{"compound": "clean Ru(0001)", "system": "reaction HfCp(NMe2)3 → Hf(C5H5)(NMe2)2* + NMe2* (HfCp(NMe2)3 = (cyclopentadienyl)tris(dimethylamido)hafnium) at a full inhibitor layer of (dimethylamino)trimethylsilane (bound by SiMe3(NMe2) → SiC5H14N* + ½ H2; 1.9 per nm²), 1.57 nm² cell", "method": "optB88-vdW//r2SCAN+rVV10", "remark": "not checked against measurements; from a constrained structure, not a true saddle; the inhibitors move aside, over an unknown barrier", "transition-state level, with the zero of energy at the separated reactants [eV]": 1.41, "activation energy Ea referenced to the adsorbed state [eV]": 1.96, "shift of the transition-state energy by the inhibitor, inhibited less uninhibited surface, each at its best site [eV]": 3.12}
{"compound": "polar Pca2₁ HfO2 with cation-site fractions of 6.25% La and 6.25% Nb", "system": "(001) film at 0% biaxial strain, one quasi-random Hf28La2Nb2O64 cell", "method": "r2SCAN+rVV10", "mean atomic charge of La from Bader analysis [e]": 2.15, "mean atomic charge of Hf from Bader analysis [e]": 2.73, "mean atomic charge of Nb from Bader analysis [e]": 2.87, "mean atomic charge of O from Bader analysis [e]": -1.35}
{"compound": "O vacancy in a stack of orthorhombic Hf0.5Zr0.5O2 between TiN(111) electrodes", "system": "4.4 Å from the electrode's outer plane at interface 1, in the orthorhombic Hf0.5Zr0.5O2, at a site bonded to 2 Hf + 1 Zr, 6.3×10¹³ per cm²", "method": "DFT (r2SCAN)", "remark": "one site in one model; unstable Bader basins", "Bader electron transfer from the defect to the electrode": 0.20}
{"compound": "amorphous Al2O3 with 7.2 OH per nm²", "system": "reaction [C5H7O2]* + Mo(MeCp)(CO)2(NO) → [C5H7O2]Mo(MeCp)(CO)(NO)* + CO (Mo(MeCp)(CO)2(NO) = dicarbonyl(methylcyclopentadienyl)(nitrosyl)molybdenum) at a full inhibitor layer of acetylacetone (enol) (bound by Hacac + OH* → C5H7O2* + H2O; 3.6 per nm²), less one molecule per cell,, 1.11 nm² cell, gas at 10 Pa", "method": "transition-state theory on rev-vdW-DF2//r2SCAN+rVV10", "remark": "not checked against measurements; an unconfirmed saddle; one patch of a glass that a learned potential made; the slab has a lower form; with estimated vibrations", "log10 of the rate constant from the adsorbed state in s⁻¹ at 250 °C": -14.3}